Simulation summary

rev-vdW-DF2 gives WI_ads → W_ads + I_ads on tetragonal-phase WSi2(112), Si-terminated a W–I distance in the transition state, breaking bond of 4.76 Å, a magnitude of the imaginary vibrational wavenumber at the saddle point, slab kept rigid of 46 cm^-1, a Q_ads^TS (Bader, net) of -0.41 e and a zero-point energy contribution to the forward activation barrier of -0.01 eV.